PbSb2Te4, sheet, 2L, θ = 180°, Te atop Sb
functional: HSEsol
computed band gap: 0.68 eV

InS, sheet
functional: PBE+D3(BJ)
computed band gap: 1.92 eV

Ga3AlSb2As2 (Amm2), 1 + 1 superlattice
functional: DFT (PBEsol)
remark: doubtful: the gap is so narrow that the bands may be crossed or inverted
computed band gap: 0.04 eV

zinc thioaluminate, sheet
functional: vdW-DF-cx
computed band gap: 0.00 eV

Sn2Ge2SeSTe2 (Pm), 2 + 2 superlattice
functional: HSE06@PBE
computed band gap: 0.80 eV

HfZrCN (C2/m), superlattice with a 1 + 1 repeat
functional: r2SCAN+rVV10
computed band gap: 0.00 eV

In2Ga2Sb3As (Cm), 1 + 1 superlattice
functional: DFT (PBE)
computed band gap: 0.00 eV

InGaPAs (Pmm2), superlattice with a 1 + 1 repeat
functional: GW (G0W0 from PBE)
computed band gap: 0.87 eV

WSiGe (Cmmm), superlattice with a 1 + 1 repeat
functional: DFT-LDA
computed band gap: 0.00 eV

Ag2CuSn (Pm)
functional: r2SCAN meta-GGA
computed band gap: 0.00 eV

BaSrCuO2Br (R3m), superlattice with a 1 + 1 repeat
functional: B3LYP
computed band gap: 4.47 eV

wurtzite cadmium selenide
functional: optB88-vdW
computed band gap: 0.58 eV
expt.: band gap 1.7 eV (300 K)

Th2SiGeTe2 (P4/mmm), superlattice with a 1 + 1 repeat
functional: rev-vdW-DF2
computed band gap: 0.00 eV

SrEuTl4 (P-6m2), superlattice with a 1 + 1 repeat
functional: DFT-LDA
computed band gap: 0.00 eV

MoWO6 (P4mm), 1 + 1 superlattice
functional: HSE06@PBE
computed band gap: 1.80 eV

Li2SrNb2O7 (I4/mmm)
functional: r2SCAN+rVV10
computed band gap: 1.99 eV

ordered BaTe0.25Se0.75 (Pm-3m)
functional: HSE06 hybrid DFT
computed band gap: 2.70 eV

ordered Hf0.5Zr0.5O2 (Pca2_1), superlattice with a 2 + 2 repeat
functional: HSE06@PBE
computed band gap: 6.06 eV

germanium carbide, sheet
functional: HSE06 hybrid DFT
computed band gap: 2.91 eV

CdZnSeTe (Pmm2)
functional: rev-vdW-DF2
computed band gap: 0.33 eV

Sb2Se2Te, sheet, 2L, θ = 180°, Se atop Te
functional: SCAN
computed band gap: 0.67 eV

TiPtSi (F-43m)
functional: GW (G0W0 from PBE)
computed band gap: 1.34 eV

PbSnSTe (R3m)
functional: HSE03
computed band gap: 0.25 eV

Zn2PI, sheet, parallel-stacked bilayer, I on top of I
functional: PBE+D3
computed band gap: 0.70 eV